* MnBi2Te4 (manganese bismuth telluride), free-standing 2D crystal, strained +1.6% along both in-plane axes: DFT-PBEsol maximum local spin moment 4.069 μB, strain-induced change in total energy 2.966 meV atom⁻¹, avg. in-plane σ2D (tension > 0) 1.461 N/m
* SnSi3O8 (space group C2/m), on the lattice of GeSi3O8: DFT-PBE direction-averaged hole mass mh (harmonic mean) 1.305 m0